DFT results

| compound | space group | theory | Re ε$_{r}$ at 633 nm wavelength | imaginary part of the dielectric constant at a wavelength of 633 nm |
|---|---|---|---|---|
| AgAl$_{5}$ | Pmmm, orthorhombic | r²SCAN | -36 | 28 |
| SrNiAl4 | Cmcm | r²SCAN | -6.4 | 23 |
| CaYRh$_{2}$Zn | Imm2, orthorhombic | r²SCAN | -0.05 | 16 |
| Pd$_{6}$PtAg | P4/mmm, tetragonal | r²SCAN | -15 | 19 |
| La$_{2}$GaGe$_{2}$ | C2/m, monoclinic | r²SCAN | 8.4 | 19 |
| Pd$_{6}$Au$_{5}$In | Cmmm, orthorhombic | r²SCAN | -7.8 | 18 |
| YPd$_{3}$Cu$_{2}$ | P6/mmm, hexagonal | r²SCAN | -5.3 | 24 |
| ScOsGe | P-62m, hexagonal | r²SCAN | 14 | 24 |
| PdCu$_{2}$Zn$_{3}$ | P4/mmm, tetragonal | r²SCAN | -17 | 5.6 |
| ZrNb$_{3}$C$_{4}$ | Cmmm, orthorhombic | r²SCAN | -0.25 | 9.6 |
| Ru$_{2}$InP | Pmmn, orthorhombic | r²SCAN | 6.2 | 13 |
| Zr$_{4}$InSn | P4/mcc, tetragonal | r²SCAN | 3.4 | 19 |
| ZrRh2Au | P4/mmm | r²SCAN | 24 | 32 |
| LaZn | Pmma, orthorhombic | r²SCAN | -6.9 | 21 |
| NbVPd2 | P4/mmm | r²SCAN | -7.9 | 23 |
| Sc$_{3}$Pd$_{5}$Ag | P6$_{3}$/mcm, hexagonal | r²SCAN | 3.1 | 12 |